Simulation summary

Within GGA-PBEsol, P substituting for S (site 1 of 3) in In6Se3S5 (R3m) (1 in 10) is found to have a ΔE_sub of 0.4 eV.